DFT results

ordered Sn$_{0.5}$Ge$_{0.25}$Si$_{0.25}$O$_{2}$ (Imm2)
functional: evGW0@r2SCAN
calculated band gap: 4.12 eV

Pt$_{2}$Cu$_{5}$Ni (I4/mmm)
functional: PBEsol
calculated band gap: 0.00 eV

Mg3La3AlGa2Si3 (C2)
functional: HSE06
calculated band gap: 0.00 eV

B3 zinc monoxide, +0.8% equibiaxial strain in (110)
functional: GLLB-SC
calculated band gap: 2.13 eV
lab value: unstrained ZnO (zinc blende, F-43m): band gap = 3.27 eV

dinickel phosphide (Ni$_{2}$P) (P-62m)
functional: HSE06
calculated band gap: 0.00 eV
lab value: band gap = 0 eV (metallic, no gap)

CaRhO$_{6}$Br (P312), lattice parameters set to CaRhO$_{6}$I values
functional: r2SCAN
calculated band gap: 0.69 eV

Ag$_{2}$CdSiTe$_{4}$ (I-42m)
functional: PBEsol
calculated band gap: 0.23 eV

ordered In$_{0.2}$Al$_{0.8}$P$_{0.8}$As$_{0.2}$ (R3m)
functional: HSE06
calculated band gap: 1.91 eV

ordered Sc$_{2}$Hf$_{0.5}$Ti$_{0.5}$Ir$_{3}$ (C2/m), +1% equibiaxial strain in (100)
functional: HSE06
calculated band gap: 0.00 eV

CuPt-ordered Ga$_{0.5}$Al$_{0.5}$As
functional: evGW0@r2SCAN
calculated band gap: 2.00 eV

Mg$_{2}$BeCdS$_{4}$ (R3m)
functional: HSE06
calculated band gap: 3.26 eV

RbNaIn2Br4 (P2/m)
functional: HSE06
calculated band gap: 3.03 eV